Simulation summary

[r²SCAN] non-crystalline InGaZnO₄, O atom (bonded to 2 In, 1 Ga and 1 Zn; 2.93 Å from the defect) at an O vacancy (charge 0; the missing O was bonded to 3 In and 1 Ga; nearest metals In at 1.5 Å, In at 2.1 Å, Ga at 2.5 Å, In at 2.8 Å and Ga at 3.5 Å) (remark: not checked against measurements; a learned potential made the glass; with the core hole its sign may differ): initial-state O 1s binding-energy shift (relative to its element's mean in the defect-free film) = 0.20 eV, initial-state O 1s binding-energy shift (relative to the same atom without the defect) = -0.10 eV